Computed values

PbHg4Se5 (Imm2), (100) face, 8.8 Å film
functional: DFT-r2SCAN
conduction band minimum below the vacuum level: 4.19 eV

Ra2ZrO4 (I4/mmm), (100) surface, 10.5 Å film
functional: DFT-HSE06
conduction band minimum below the vacuum level: 1.10 eV

KScO2 (P6_3/mmc), (11-20) face, 8.0 Å film
functional: SG4
conduction band minimum below the vacuum level: 0.84 eV

In3As2Sb (Cmc2_1), (010) face, 11.4 Å film
functional: HISS+SOC
conduction band minimum below the vacuum level: 4.01 eV

HBiSe2O6, neutral selenium vacancy defect (site 1 of 2) in a sheet, 30-atom cell
functional: DFT-r2SCAN
remark: doubtful
conduction band minimum below the vacuum level: 4.27 eV

PbSnPo2 (R-3m), (11-20) face, 9.2 Å film
functional: DFT-HSE06
conduction band minimum below the vacuum level: 3.87 eV

MnPd2O6 (P-31m), nanosheet, 2 layers
functional: OFR2
conduction band minimum below the vacuum level: 6.26 eV

PbCd3S4 (Cm), (010) surface, 4.2 Å film
functional: DFT (LDA)
conduction band minimum below the vacuum level: 3.58 eV

NbGaF6 (Fm-3m), (001) surface, 9.0 Å film
functional: DFT-HSE06
conduction band minimum below the vacuum level: 3.73 eV

K2Se5 (C2/m), (010) face, 12.4 Å film
functional: TM
conduction band minimum below the vacuum level: 3.39 eV

LiO2 (Pbca), (001) face, 3.7 Å film
functional: DFT-r2SCAN
conduction band minimum below the vacuum level: 5.51 eV

Rb2CuCl2Br2 (Cmce), (001) face, 10.7 Å film
functional: DFT-HSE06
conduction band minimum below the vacuum level: 4.96 eV